Simulation summary

According to r2SCAN on r2SCAN+rVV10 geometries, a vacuum-separated Hf0.5Zr0.5O2 (111) slab containing 4 cation planes and constructed from the nonpolar orthorhombic structure (space group Pbcn) (indexed on a 4.9 × 5.7 × 5.2 Å cell, Hf and Zr in alternate planes, bare) (remark: not checked against measurements) has an E_rel of the parent crystal (reference: bulk monoclinic P21/c) of 107.4 meV per cation.
According to PBEsol on r2SCAN+rVV10 geometries, a t-ZrO2 (110) slab in vacuum (P42/nmc, 8 cation layers) (indexed on a 3.6 × 3.6 × 5.2 Å cell, bare) (remark: not checked against measurements) has an E_rel of the parent crystal (reference: bulk monoclinic P21/c) of 78.7 meV per cation.
At the r2SCAN+rVV10 level, the 8-cation-layer unsupported (011) slab of polar Pmn2_1 HfO2 (indexed on a 3.4 × 5.1 × 3.8 Å cell, bare, faces named by its polarization as cut) (remark: not checked against measurements) shows an E_rel of the parent crystal (reference: bulk monoclinic P21/c) of 109.9 meV per cation.